formula & symmetry & system & method & remark & electron effective mass [m_e] \\
\hline
rhombohedral magnesium zinc hafnium oxide MgZnHf$_2$O$_6$ & R3, #146 & - & PBEsol & - & 0.41 \\
orthorhombic calcium lead zirconium oxide CaPbZr$_2$O$_6$ & Amm2, #38 & - & PBEsol & doubtful & 0.77 \\
PdBr2 & C2/c & +2.4% shear strain between [001] and [010] & LDA & doubtful: the gap is so narrow that the bands may be inverted & 0.58 \\
orthorhombic cadmium zinc telluride CdZn$_2$Te$_3$ & C222$_1$, #20 & - & GLLB-SC & - & 0.09 \\
Al4Se3S & P3m1 & -1.5% biaxial strain in the (0001) plane & PBE+D3(BJ) & - & 0.83 \\
monoclinic HfO$_2$ & - & +1.5% biaxial strain in the (001) plane, other dimensions held & PBEsol & - & 1.35 \\
2H-WTe2 & P63/mmc & - & rev-vdW-DF2 & - & 0.42 \\
tetragonal Cs$_2$ClBr & P4mm, #99 & -1.5% biaxial strain in the (001) plane & PBEsol & - & 0.33 \\
Sn2PtS5Se & P3m1 & -0.5% uniaxial strain along [0001] & LDA & - & 0.35 \\
trigonal cadmium zinc sulfide CdZn$_2$S$_3$ & P3m1, #156 & +1.6% biaxial strain in the (0001) plane & PBE & - & 0.16 \\
orthorhombic hafnium tungsten oxide HfWO$_5$ & Pmc2$_1$, #26 & - & LDA & - & 2.32 \\
orthorhombic HfSiO$_4$ & Cmmm, #65 & - & WC & - & 0.52 \\